DFT results

r2SCAN+rVV10 predicts that CsTlHgBr6 (P312) has an energy of formation of -0.87 eV per atom. DFT-r2SCAN gives Ba5Ag6 (Cmmm, No. 65) a bulk modulus of 24 GPa.